First-principles data

Formula  System  Functional  Remark  ΔE_vac relative to the adsorbate-free surface [eV]
amorphous SiO2 with 2.1 OSiMe3 and 2.1 OH per nm²  reacted HCOOH (turned into C2H5O2 (with CH3 from the slab, on Si)), surface coverage 0.69 nm⁻²  r2SCAN on r2SCAN+rVV10 geometries  one small patch, and a learned potential made the glass; the surface is metastable, as it has a lower form; other products may be lower  0.34